First-principles data

Q: What does harmonic transition-state theory on optB88-vdW//rev-vdW-DF2 give for the loss of one H atom from adsorbed HCOOH to the Ir(211) surface, leaving HCOO* and H*, at a CO precoverage of 9.1 per nm² (slab area 1.09 × 10⁻¹⁴ cm² per cell) (remark: the same calculation in rev-vdW-DF2 missed its lab check on clean surfaces' barriers; any barrier to entering the layer is left out)?
A: The log10(sr) at 300 °C, with sr the reactive sticking coefficient without blocking by the layer is -1.8.

Q: What does PBEsol on HSE06 geometries give for the V_O–Y_Al center in alpha-Al2O3 (R-3c) (charge -1, spin 1/2, about C1 symmetry, nucleus: Al with 5 O at 1.88 to 2.07 Å, 2.87 Å from the atom with the most spin)?
A: The quadrupole coupling constant CQ(²⁷Al) is -10.1 MHz and the net unpaired spin inside the atomic Voronoi polyhedron is 0.151 electrons.

Q: What does HSE06-D3(BJ)//r²SCAN+rVV10 give for the ligand transfer Cl* + Ga(CH3)3 → CH3* + GaCl(CH3)2, which hands CH3 to a top Hf atom (originally bonded to 4 O and 3 Cl) on chlorinated monoclinic HfO2(-111), with 9.2 Cl per nm² (1.31 nm² cell) (remark: r2SCAN+rVV10 missed its lab check on barriers; a lower path may exist; includes the strain of a crowded layer; the saddle may be that of another motion)?
A: The energy barrier from the adsorbed state is 1.48 eV, the transition state energy with respect to the separated reactants is 0.87 eV and the effective barrier including desorption, defined as the largest rise from any state to a later state is 1.48 eV.

Task: estimate the HSE06 ΔSCF on r²SCAN+rVV10 geometries result for an N atom (bonded to 2 C and Hf, and to Si of the surface; one of 2 alike) of intact adsorbed Hf(NMe2)4 on bare Si0.5Ge0.5(100), with buckled dimers (p(2×2)) (coverage 0.82 per nm²) (remark: not checked against measurements; one random arrangement of the alloy; a bond of the surface opens).
Answer: N 1s XPS peak shift in binding energy, with N bonded to 2 C and one Hf in vapor-phase Hf(NMe2)4 set to zero 1.29 eV

Task: estimate the rev-vdW-DF2 result for an isolated Mn adatom on single-layer MoSe2 (remark: the same calculation in r2SCAN+rVV10 missed its lab check on barriers; a closer site of lower spin may have been missed).
Answer: Ea for hopping along the fast-diffusion direction 0.182 eV

Q: What does PBEsol give for the band of the antisymmetric Si-N stretch of NH2 bonded to two Si (one mode per cell) at the reacting site before the step N-MoF5* + NH3 → N-MoF4(NH2)* + HF (earlier: MoF6 binds at N-H and loses F as HF; one surface proton had also moved) on (0001)-oriented β-Si3N4 with 6.0 NH2 and 6.0 NH surface species per nm² (computational cell 1.5 nm² in area)?
A: The d_avg of the bonds involved in the stretching mode is 1.821 angstrom.

Task: estimate the HSE06 on r²SCAN+rVV10 geometries result for Hf0.75Zr0.25O2 (polar orthorhombic Pca2₁) doped with Y on 12.5% of the cation sublattice and charge-balanced by vacancies on 3.12% of O sites (fully relaxed at zero stress, one Hf21Zr7Y4O62 special quasirandom structure, uniform switching path that exchanges the polar and spacer layers).
Answer: calculated band-gap energy (at the transition state) 5.40 eV

Q: What does RPBE//rev-vdW-DF2 give for SiH3CH3 on CoSi(100) with mixed Co/Si termination and an iPr-amd precoverage of 1.3 per nm² (1.56 nm² cell, iPr-amd: N,N'-diisopropylacetamidinate) (remark: the same calculation in rev-vdW-DF2 missed its lab check on clean surfaces; it may split as it lands; the clean surface's cell may differ in width)?
A: The adsorption energy difference from the bare surface (positive if weaker) is 0.50 eV.

Task: estimate the r2SCAN result for the 11 non-hydroxyl O atoms (those within 4 Å of the defect) at interstitial H (charge -1; as a hydroxyl; nearest metals Ga at 2.5 Å, In at 2.5 Å, In at 2.7 Å, In at 2.7 Å and In at 2.8 Å) in amorphous indium-gallium oxide (1:1 In:Ga) (remark: not checked against measurements; a learned potential made the glass; it may ionize in a larger cell; metals trap two of the electrons, and in HSE06 such forms are almost never as stable as charge +1; includes a lasting rearrangement of the glass; without the cell's charged background, about 0.2 eV higher per unit of positive charge).
Answer: mean initial-state ΔEB(O 1s) relative to the same atoms with no defect 0.27 eV

Q: What does rev-vdW-DF2 give for the reaction Al(CH3CH(CH2)CH3)3Cl* → Al(CH3CH(CH2)CH3)2Cl* + CH3CH(CH2)CH3* on Al/Cu-terminated η2-CuAl(001) (axes b < c < a)?
A: The Al–C distance in the transition state, breaking bond is 2.29 angstrom, the imaginary frequency of the transition state (magnitude, rigid slab) is 376 1/cm, the Bader charge on the adsorbate in the transition state (net) is -0.93 e and the zero-point energy correction to the forward activation energy is -0.01 eV.

Q: What does r2SCAN give for an O atom (bonded to 2 In, 1 Ga and 1 Zn; 3.00 Å from the defect) at an O vacancy holding one H (charge +1; as H on metal; the missing O was bonded to 1 In, 2 Ga and 1 Zn; nearest metals Ga at 1.8 Å, In at 2.3 Å, Ga at 2.8 Å, Zn at 2.9 Å and Zn at 3.2 Å) in amorphous multicomponent oxide with In, Ga and Zn cations in a mole ratio of 1:4:1 (remark: such values missed their lab check; a learned potential made the glass)?
A: The oxygen-17 quadrupolar coupling C_Q is 1.28 MHz and the electric field gradient asymmetry parameter is 0.54.

Task: estimate the optB88-vdW//rev-vdW-DF2 result for the reaction Mo(CH2CHCH2)4* → Mo(CH2CHCH2)3(CH2CHCH)* + H* on Mo(110) precovered with 11.4 H per nm² (1.75 nm² cell) (remark: the same calculation in rev-vdW-DF2 missed its lab check on clean surfaces' barriers; it binds differently on the clean surface).
Answer: transition-state energy relative to that on the clean surface, both referenced to the gas phase 0.59 eV

Q: What does r²SCAN-D4/SMD//B3LYP-D4 give for Hf-N scission by HCl at an oxidized Hf nitride surface (aqueous, cluster model HfF3-NH2) (3 additional explicit water molecules, 1 M preassociated etchant, incoming ligand binds to the metal first) (remark: this method missed its lab check; includes the metal's uptake of water; the metal may hold too few waters)?
A: The relative Gibbs energy of the pre-reactive complex (25 °C, separated reactants as zero) is -171.6 kJ mol⁻¹, the ΔG_TS1 relative to the sum of the isolated reactants (Hf–Cl bond making, T = 25 °C) is -139.3 kJ mol⁻¹, the G(intermediate) − G(separated reactants) at 25 °C (bond intact, new non-aqua ligand on the metal) is -172.0 kJ mol⁻¹, the ΔG(TS2, Hf–N cleavage + H transfer) vs. separated reactants at 25 °C is -127.1 kJ mol⁻¹ and the Gibbs free energy of the product complex relative to the separated reactants at 25 °C is -184.9 kJ mol⁻¹.

Task: estimate the r²SCAN+rVV10 result for the reaction Mg(SCH3)2* → Mg vacancy + Mg(SCH3)2(g) at a top Mg atom (originally bonded to 5 Cl) on MgCl2(10-14) (periodic surface cell, 1.56 nm² in area) (remark: not checked against measurements).
Answer: energy change on desorption of the etch product 3.91 eV

Q: What does HSE06 give for C_O in hexagonal La2O3 (spin-polarized, total moment 0 μB at charge state +4 and 1 μB at charge state +3, not the lowest-energy structure but a metastable one at charge state +3) (remark: it has rearranged away from the named sites; one charge is never the lowest (negative U); an unsure charge correction; such values missed their lab check)?
A: The Franck–Condon energy EFC in final charge state +4, from the ground-state geometry of initial charge state +3 is 1.54 eV, the Huang-Rhys parameter for charge state +4, from the relaxed geometry of charge state +3 is 50, the 1D effective phonon energy ħΩ, charge +4, +4/+3 CCD is 27 meV, the Franck–Condon energy EFC in final charge state +3, from the ground-state geometry of initial charge state +4 is 1.21 eV, the Huang-Rhys parameter for charge state +3, from the relaxed geometry of charge state +4 is 37 and the 1D effective phonon energy ħΩ, charge +3, +4/+3 CCD is 28 meV.

Task: estimate the PBE0-D3(BJ)/SMD//B3LYP-D4 result for the aqueous cleavage of the Si-Ge bond of Si(GeH3)(SiH3)(OH)-GeH3 (a cluster model of SiGe) by OH⁻ (3 further explicit waters, etchant at 1 mol/L, associative path) (remark: this method missed its lab check).
Answer: relative Gibbs energy of the pre-reactive complex (25 °C, separated reactants as zero) -17.4 kJ mol⁻¹, ΔG_TS1 relative to the sum of the isolated reactants (Si–O bond making, T = 25 °C) 48.1 kJ mol⁻¹, relative free energy ΔG of the adduct IM1 at 25 °C (separated reactants taken as zero) 10.9 kJ mol⁻¹, Gibbs free energy change at 25 °C from the separated reactants to the second intermediate, with the bond broken and a new group bonded to the central atom -10.0 kJ mol⁻¹, ΔG(separated reactants → H-transfer TS3) at 25 °C -0.1 kJ mol⁻¹ and Gibbs free energy of the product complex relative to the separated reactants at 25 °C -63.0 kJ mol⁻¹

Task: estimate the r²SCAN-D4/SMD//B3LYP-D4 result for neutral aqueous hydrolysis of WO2(OH)–OWO2OH (a cluster mimicking WO3) at the W–O bond (hydrolytic cleavage in neat water with 6 additional explicit waters) (remark: this method missed its lab check; includes the metal's uptake of water; the metal may hold too few waters; forms with a further bridge, which can be much lower, were left out).
Answer: relative Gibbs energy of the pre-reactive complex (25 °C, separated reactants as zero) -82.7 kJ mol⁻¹, transition-state Gibbs energy with respect to the separated reactants (W–O scission, 25 °C) -31.9 kJ mol⁻¹ and Gibbs free energy of the product complex relative to the separated reactants at 25 °C -42.7 kJ mol⁻¹

Q: What does HSE06 give for La_Zr in zircon-type ZrSiO4 (charge 0, spin 1/2, about C1 symmetry, nucleus: Zr with 8 O at 2.05 to 2.31 Å, 2.11 Å from the atom with the most spin) (remark: the defect's images may have set the spin's place; the isotropic part lacks core polarization)?
A: The ⁹¹Zr anisotropic hyperfine coupling constant b (A∥ = a + 2b) is 0.46 MHz.

Q: What does r²SCAN+rVV10 give for wurtzite Al0.67Sc0.33N with Zn on 8.33% of the cation sites and Ti on 8.33% of the cation sites (stress-free, one quasi-random Al24Sc16Ti4Zn4N48 cell, uniform polarization reversal through the layered hexagonal structure) (remark: this method missed its lab check; real films switch at far lower fields)?
A: The intrinsic switching field from the maximum slope of the energy path, forward is 7.1 MV/cm and the Ec,int from the path's maximum slope, backward direction is 6.2 MV/cm.

Q: What does r2SCAN give for Au substituting for Si at the vacancy-type Frank partial dislocation in Si (Fd-3m) (Burgers vector 1/3⟨111⟩, line along ⟨110⟩, fault plane (111), core structure: 5/7 ring, with every atom fourfold, one defect per 15.4 Å of line) (remark: this method missed its lab check)?
A: The defect–dislocation interaction energy, attraction counted as positive, Fermi energy 0.15 eV above the valence band edge is 2.05 eV and the defect–dislocation interaction energy, attraction counted as positive, Fermi energy 0.54 eV above the valence band edge is 2.31 eV.

Task: estimate the r²SCAN+rVV10 result for polar o-Hf0.5Zr0.5O2 co-doped on the cation sublattice with Y (6.25%) and W (3.12%) (stress-free, one Zr15Hf14Y2WO64 SQS, monodomain, 1 = long axis, 3 = polarization direction with fluorite as the nonpolar reference) (remark: not checked against measurements).
Answer: elastic modulus C11 367 GPa, elastic modulus C22 387 GPa, elastic modulus C33 377 GPa, elastic modulus C23 126 GPa, elastic modulus C13 110 GPa and elastic modulus C12 142 GPa

Task: estimate the DD-r²SCAN result for Al_Y in cubic Y2O3 (Y site surrounded by 6 O atoms averaging 2.28 Å away, m_tot(q = +1) = 1 μB, m_tot(q = 0) = 0 μB) (remark: the host also self-traps holes; from an extrapolated curve; such barriers missed their lab check, and real ones can be far lower).
Answer: hole capture barrier Eb (classical, CCD, initial charge state q = 0) 0.03 eV

Q: What does one-shot HSE06 on r²SCAN+rVV10 orbitals and geometries give for a free-standing (110) thin film of cubic zinc blende ZnO (space group F-43m), 10 cation layers thick (2×2 slab with H2O adsorbed on both sides, 6 per 58 Å² on each, indexed to a 4.5 × 4.5 × 4.5 Å cell) (remark: the same calculation in r2SCAN+rVV10 missed its lab check)?
A: The E_surf (mean of both faces, relative to the crystal and free H2O at 0 K) is -0.55 J m⁻² and the ΔE per adsorbed H2O with respect to the clean film (negative when adsorption is favored) is -0.955 eV.

Q: What does RPBE on rescaled r²SCAN geometries give for interstitial N in Ti5Si3 (P63/mcm) (most stable site, N next to 6 Ti, N taken from N2 gas) (remark: not checked against measurements)?
A: The E_sol (no ZPE) is -3.12 eV and the energy of solution corrected for zero-point vibrations using r2SCAN frequencies is -3.11 eV.

Q: What does B3LYP-D4/C-PCM give for the aqueous cleavage of the Si-O bond of Si(OH)3-OSi(OH)3 (a cluster model of SiO2) by HF (2 further explicit waters, etchant at 1 mol/L, associative path) (remark: this method missed its lab check)?
A: The free energy rise between the two structures that determine the ωB97M-V barrier (25 °C) is 61.9 kJ mol⁻¹.

Task: estimate the PBE0-D3(BJ)/SMD//B3LYP-D4 result for H2O2-induced Ge–Ge bond oxidation in a Ge(GeH3)(OH)F-GeH3 cluster modeling elemental Ge under aqueous conditions (1 M etchant, +3 explicit H2O, multi-step oxidation) (remark: this method missed its lab check; ωB97M-V's barriers for Ge and SiGe are far above those from measured etch rates).
Answer: largest free energy barrier at 25 °C measured from the reactants or any preceding minimum 104.6 kJ mol⁻¹ and log10 of the reaction rate per bond in 1/s from the Eyring equation at 25 °C with 1 M etchant -5.5

Task: estimate the r²SCAN ΔSCF result for an O atom (neighbours Ga at 1.80 Å (which has 4 O), Ga at 1.84 Å (4 O), Zn at 1.96 Å (4 O)) in amorphous Ga-Zn oxide (Ga:Zn = 1:1) (defect-free, quenched sample 5) (remark: not checked against measurements; a learned potential made the glass).
Answer: O 1s BE shift vs. mean O BE of the defect-free film -0.09 eV

Task: estimate the r²SCAN+rVV10 result for a free-standing (111) slab of nonpolar orthorhombic (Pbcn) Hf0.5Zr0.5O2 with 5 cation layers (Miller indices referred to a 4.9 × 5.7 × 5.2 Å cell, alternating Hf and Zr planes, under +1.5% biaxial strain, clean surfaces) (remark: not checked against measurements; it may have no barrier to the lower form; only metastable).
Answer: E_surf (mean of both faces, relative to the equally strained crystal) 1.61 J m⁻², energy with respect to strain-free monoclinic bulk (P21/c) 646.9 meV per cation, relative energy (vs. this slab's lowest-energy structure found) 83 meV per cation and unsigned vacuum potential jump ΔV_vac between opposite faces 0.12 eV

Task: estimate the DD-r²SCAN result for the F_i–V_In center in bixbyite In2O3 (In site surrounded by 6 O atoms averaging 2.19 Å away, m_tot(q = 0) = 2 μB, m_tot(q = -1) = 1 μB) (remark: the same atoms are lower as another defect; one charge is never the lowest (negative U); such values missed their lab check).
Answer: vertical optical transition energy for electron ionization at q = -1 2.51 eV

Q: What does ωB97X-D3(BJ) give for the gas-phase insertion pathway from GaF3 + SiHCl to Ga(SiHClF)F2?
A: The Ga Hirshfeld charge (product) is 0.58 e and the Si Hirshfeld charge (product) is 0.35 e.

Q: What does B2GP-PLYP-D3(BJ)//ωB97X-D3(BJ) give for the gas-phase dissociation YCl2(OtBu) → YCl(OtBu) + Cl (remark: not checked against measurements)?
A: The D_0 is 5.24 eV.

Q: What does r2SCAN give for a Ga atom (bonded to 4 O; 3.53 Å from the defect) at an O vacancy holding one H (charge +1; as H on metal; the missing O was bonded to 3 Ga; nearest metals Ga at 1.5 Å, Ga at 1.9 Å, Ga at 3.4 Å, Ga at 3.6 Å and Ga at 3.6 Å) in amorphous In-Ga oxide (In:Ga = 1:5) (remark: such values missed their lab check; a learned potential made the glass; includes a lasting rearrangement of the glass)?
A: The quadrupole interaction constant C_Q of the ⁷¹Ga nucleus is -23.2 MHz and the electric field gradient asymmetry parameter is 0.52.